Calculated properties

Ag3TiF7 (#160), uniaxially strained by +1% along [11-20]
functional: HSE12s
theoretical energy band gap: 3.81 eV

La2Rh3Au (#166)
functional: optB86b-vdW
average volume per atom: 19.3 Å3/atom

TiSnTaSe6 (P3m1)
functional: rev-vdW-DF2
electronic DOS in a window of about ±0.2 eV centered on the Fermi energy: 0.363 states/eV per atom

AuAl (#129)
functional: optB88-vdW
electronic DOS in a window of about ±0.4 eV centered on the Fermi energy: 0.278 states/eV per atom

Ga3Al2P2Sb3 (R3m)
functional: DD-RSH-CAM+SOC
theoretical direct gap E_g,dir: 0.514 eV

Nb2RuNi (#123)
functional: PET-OMat-S (machine-learned potential)
elastic stiffness constant C44: 92.82 GPa
VRH Poisson's ratio: 0.374
v_L (polycrystal): 5.434 km/s
transverse sound velocity v_t of the polycrystalline aggregate: 2.435 km/s
elastic Debye temperature θ_D: 329.9 K

YPt2Ge2 (#139)
functional: r2SCAN meta-GGA
remark: without LO-TO splitting
maximum zone-center phonon frequency (no LO-TO splitting): 269 cm-1

ordered InTe0.25Se0.5S0.25 (#8), biaxial ε_∥ = -1.5%, (100) plane
functional: r2SCAN+D3(BJ)
average volume per atom: 29.9 Å3/atom

V3W2Al (#123)
functional: PET-OMat-S (machine-learned potential)
polycrystalline shear modulus in the Voigt-Reuss-Hill approximation: 75.82 GPa
polycrystalline Young's modulus (Hill): 200.8 GPa
elastic stiffness constant C11: 305.3 GPa
elastic stiffness constant C12: 151.9 GPa
elastic stiffness constant C13: 131.6 GPa
elastic stiffness constant C33: 278.8 GPa

KNa2Hg3SbP (#160)
functional: r2SCAN meta-GGA
electronic DOS in a window of about ±0.2 eV centered on the Fermi energy: 0.375 states/eV per atom

Sr2SeF2 (#139)
functional: r2SCAN meta-GGA
theoretical energy band gap: 3.59 eV

TiMoAl (P63/mmc)
functional: PET-MAD-S 1.6 (machine-learned potential)
B_0: 154 GPa

MgGeN2 (#166)
functional: DFT (PBEsol)
elastic stiffness constant C13: 53.99 GPa
elastic stiffness constant C33: 432.5 GPa
elastic stiffness constant C44: 130.7 GPa
VRH Poisson's ratio: 0.193
v_L (polycrystal): 8.556 km/s
transverse sound velocity v_t of the polycrystalline aggregate: 5.275 km/s

Pd3SeS5 (#146)
functional: r2SCAN+D3(BJ)
remark: without LO-TO splitting
maximum zone-center phonon frequency (no LO-TO splitting): 317 cm-1

TaGeSi (#65)
functional: PET-OMat-S (machine-learned potential)
heat of formation: -0.26 eV atom⁻¹

Hf2ZrS5Se (#8)
functional: BEEF-vdW
average volume per atom: 24.9 Å3/atom

Ti2HgCl4 (#12)
functional: DFT-LDA
remark: without LO-TO splitting
maximum zone-center phonon frequency (no LO-TO splitting): 425 cm-1

SnSi5 (P3m1), on the lattice of GeSi5
functional: DFT (PBEsol)
electronic DOS in a window of about ±0.2 eV centered on the Fermi energy: 0.122 states/eV per atom

PtS2 (P63mc), +1.6% biaxial strain in the (0001) plane, other dimensions held
functional: LDA (VWN)
theoretical energy band gap: 0.72 eV
lab value: unstrained PtS2 (P-3m1): band gap = 0.95 eV (layer-type structure)

altaite (PbTe)
functional: DFT-LDA
theoretical direct gap E_g,dir: 0.557 eV
lab value: smallest direct gap = 0.32 eV (rocksalt, 300 K, direct)

Ta2NbV3 (#166)
functional: HSE06 hybrid DFT
theoretical energy band gap: 0.00 eV

Ca4CdCuO6 (#12)
functional: WC
remark: doubtful: the run may have ended in a false, metastable or unconverged electronic or spin state
heat of formation: -2.37 eV atom⁻¹

AgAlS2 (#166)
functional: r2SCAN meta-GGA
remark: without LO-TO splitting
maximum zone-center phonon frequency (no LO-TO splitting): 463 cm-1

BaZrP2 (#166)
functional: r2SCAN meta-GGA
average volume per atom: 25.0 Å3/atom

ordered W0.5Mo0.5Al5 (#149)
functional: DFT (PBEsol)
elastic stiffness constant C33: 292.9 GPa
elastic stiffness constant C44: 110.0 GPa
VRH Poisson's ratio: 0.186
v_L (polycrystal): 7.305 km/s
transverse sound velocity v_t of the polycrystalline aggregate: 4.539 km/s
elastic Debye temperature θ_D: 602.0 K

YRhAgZn (#216)
functional: r2SCAN meta-GGA
average volume per atom: 18.0 Å3/atom

InSnI3 (#12)
functional: HSE06 hybrid DFT
average volume per atom: 43.7 Å3/atom

ordered LaZn0.5Cd0.5 (#25)
functional: HSE06 hybrid DFT
heat of formation: -0.34 eV atom⁻¹

Zr2SnS5Te (#1)
functional: SOGGA
remark: doubtful: it includes the strain energy of another functional's geometry
heat of formation: -1.02 eV atom⁻¹

hexagonal Pd2Ge (P-62m)
functional: r2SCAN meta-GGA
heat of formation: -0.53 eV atom⁻¹

BiMoN3 (#26), lattice fixed to that of YMoN3
functional: HSE06 hybrid DFT
theoretical energy band gap: 1.30 eV

In2Ga3BAs6 (#25)
functional: BEEF-vdW
remark: doubtful: it includes the strain energy of another functional's geometry
heat of formation: -0.09 eV atom⁻¹